Calculated properties

Task: estimate the GFN1-xTB (tight binding) result for AlGa4PAs4 (R3m).
Answer: lowest optical phonon at the zone centre (negative if imaginary) 38.44 cm⁻¹